HISS predicts that the (110) surface of Ba8Ca (space group I4/mmm) (9.0 Å film) has a work function of 2.3 eV.
HSE06 hybrid DFT gives a (110)-oriented surface of tetragonal Ti2TaMo3 (space group P4mm, no. 99) (6.7 Å thick film) a work function of 4.7 eV.
HSE06 hybrid DFT predicts that the (010) surface of Ca4AuSnN2 (space group Amm2) (7.0 Å film) has a work function of 2.9 eV.
rVV10 predicts that an isolated sheet of monoclinic Pt3TaTeSe7 (space group Pm, no. 6) (layer count 2) (remark: doubtful) has a work function of 4.9 eV.
EV93 predicts that a (100) film of TiCo2Al2 (about 11 Å thick) (remark: doubtful) has a work function of 3.4 eV.
GGA-PBEsol predicts that a (001)-oriented surface of monoclinic LaIrO4 (space group P21/c, no. 14) (11.1 Å thick film) has a work function of 4.3 eV.
GGA-PBEsol gives a (100)-oriented surface of tetragonal Sc2Pd2Ag (space group P4/mbm, no. 127) (11.0 Å thick film) a work function of 3.7 eV.
SOGGA predicts that a (001)-cut slab of Ti5MoMn6 (thickness ≈ 12 Å, indexed as {110} in the underlying cubic cell) has a work function of 4.6 eV.
r2SCAN meta-GGA predicts that a (10-10)-oriented surface of hexagonal Zr2NiZn3 (space group P63/mmc, no. 194) (8.8 Å thick film) has a work function of 3.6 eV.
optPBE-vdW predicts that an isolated sheet of monoclinic MnV2S6 (space group C2/m, no. 12) (1L nanosheet) (remark: doubtful) has a work function of 5.8 eV.
r2SCAN meta-GGA predicts that the (101) surface of Nb2Co (space group I4/mcm) (7.7 Å film) has a work function of 4.1 eV.
GGA-PBEsol gives a neutral vacancy on the As sublattice in a sheet of AsSe2 (periodic cell with 30 atoms) a work function of 5.2 eV.
GGA-PBEsol gives a (10-11)-oriented surface of AlB2-type VB2 (space group P6/mmm, no. 191) (15.6 Å thick film) a work function of 4.8 eV. Experiment gives VB2 (P6/mmm) a work function of 3.88 eV.
r2SCAN+SOC gives a (0001)-oriented surface of trigonal Rh2In3 (space group P-3m1, no. 164) (21.9 Å thick film) a work function of 4.3 eV.
r2SCAN+SOC predicts that a (100)-oriented surface of monoclinic Ca2Au2Al (space group C2/c, no. 15) (19.7 Å thick film) has a work function of 2.7 eV.
BEEF-vdW gives a (001)-oriented surface of orthorhombic Hf2CuSi4 (space group Cmcm, no. 63) (5.5 Å thick film) a work function of 4.6 eV.
GGA-PBEsol predicts that the (100) surface of Ti3Co (space group Imm2) (7.1 Å film) has a work function of 3.7 eV.
GGA-PBEsol predicts that a (11-20)-oriented surface of trigonal Ru2BiO6 (space group P-31m, no. 162) (7.8 Å thick film) has a work function of 5.3 eV.
HSE12s gives a (10-10)-oriented surface of hexagonal V2FePt6 (space group P-62m, no. 189) (6.4 Å thick film) (remark: not the ground state) a work function of 4.9 eV.
r2SCAN+D3(BJ)+SOC gives a (110)-oriented surface of tetragonal V5Sb4 (space group I4/m, no. 87) (13.8 Å thick film) a work function of 4.4 eV.
TM predicts that a (100)-oriented surface of tetragonal TiAl3N4 (space group I4/mmm, no. 139) (10.3 Å thick film) has a work function of 2.2 eV.
HSE06 hybrid DFT gives a (100)-oriented surface of tetragonal YCoSb2 (space group P4/nmm, no. 129) (8.5 Å thick film) (remark: doubtful) a work function of 3.8 eV.
r2SCAN+rVV10 predicts that a (001)-oriented surface of tetragonal Mn3Si4 (space group I4/mmm, no. 139) (9.2 Å thick film) has a work function of 4.1 eV.
r2SCAN meta-GGA predicts that a (110)-oriented surface of half-Heusler HfPtPb (9.1 Å thick film) has a work function of 4.2 eV.